At the DD-RSH-CAM level, Ag at an interstitial site (Ag_i) in 2H-molybdenum(IV) sulfide (P6_3/mmc) (remark: this charge state isn't settled) shows a nearest-neighbour Ag–S distance, charge state -1 of 2.53 Å.